Simulation summary

Compound & Method & Remark & Energy difference between substitutional O and the most stable state of O there [eV] & ΔE(O_i) relative to the most stable O state there [eV] \\
\hline
O transport along the Σ9 (221)[1$\bar{1}$0] symmetric tilt GB in bcc Mo & DFT-r2SCAN & this method missed its lab check & 0.38 & 0.00 \\